Compound  Symmetry  Case  Method  Remark  Result
InB3Sb2As2  Amm2  -  MACE-MPA-0 (machine-learned potential)  -  V/N 19 Å³ per atom
ordered Ga0.5Al0.5S  Pnma  -  r²SCAN  without LO-TO splitting  ω_max(Γ) 515 cm⁻¹
ordered In0.75Al0.25As0.75Sb0.25  Pmm2  at 2 GPa  BEEF-vdW  without LO-TO splitting  ω_max(Γ) 332 cm⁻¹
Zr2AlN  R3m  -  LAK  doubtful: it includes the strain energy of another functional's geometry  heat of formation -1.1 eV/atom
In6P2As3Sb  P-4m2  -  PET-OMAD-S+D3(BJ) (machine-learned potential)  -  incompressibility 59 GPa
LiGaH  R-3m  -  HSE  doubtful: it includes the strain energy of another functional's geometry  heat of formation -0.2 eV/atom
TaRh2Ru  P4/mmm  lattice fixed to that of TaRh2Ni  GGA-PBEsol  -  electron-phonon resistivity at 300 K 9 μΩ·cm
Sc2SnP  Cmcm  on the lattice of Sc2GaP  GGA-PBEsol  -  D(E) averaged from about 0.2 eV below to about 0.2 eV above EF 0.416 states/eV per atom
ordered Mg0.2Cd0.2Zn0.6S  R3m  uniaxial [1-100] strain of +2%  GGA-PBEsol  -  unit-cell parameter c 47.83 Å; calculated density 3.888 g/cc; avg. NN distance rNN 2.352 Å; minimum distance from S to its nearest neighbors 2.311 Å; longest S bond length in the first coordination shell 2.511 Å; average lateral strain -0.623 %
Ag  -  -  LDA  -  D(E) averaged from about 0.4 eV below to about 0.4 eV above EF 0.269 states/eV per atom
MgC2  P4_2/mnm  -  HSE  -  calculated Eg^dir 3.948 eV
Bi3SbO2Te4  Cm  -  MACE-MPA-0+D3(BJ) (machine-learned potential)  -  lowest zone-centre optic mode frequency (negative when imaginary) 33.00 cm⁻¹